Computed values

Formula & Symmetry & Case & Theory & Au quadrupole splitting [mm/s] & Electric field gradient V$_{zz}$ at Au [×10²¹ V/m²] & Quadrupole asymmetry parameter for gold \\
\hline
Sr$_2$Pt$_3$AuGe$_4$ (strontium platinum gold germanide) & #115 & 197Au Mössbauer spectrum & DFT-r2SCAN & 0.80 & 7.58 & 0.00 \\
intermetallic Rh$_3$AuZn$_4$ & #47 & 197Au Mössbauer spectrum & DFT-r2SCAN & 2.35 & 21.9 & 0.27 \\